First-principles data

| formula | space group | case | functional | result |
|---|---|---|---|---|
| HfWN2 | P-6m2 | - | r2SCAN | electronic density of states near the Fermi level (within about 0.2 eV) 0.218 states/eV per atom; average electron speed at the Fermi level 2.735 10⁵ m/s |
| Au3CuSn4 | P-3m1 | uniaxial ε_[1-100] = +2.4%, ε⊥ = 0 | PBEsol | electronic density of states near the Fermi level (within about 0.2 eV) 0.351 states/eV per atom; strain energy per atom 3.756 meV/atom; uniaxial stress (+ tensile, − compressive) 2.508 GPa |
| LuNbSe4 | P-6m2 | +1% (0001) biaxial strain | PBE | electronic density of states near the Fermi level (within about 0.2 eV) 1.114 states/eV per atom |
| HfGeN2 | P4/mmm | - | revPBE | electronic density of states near the Fermi level (within about 0.2 eV) 0.353 states/eV per atom; average electron speed at the Fermi level 7.029 10⁵ m/s |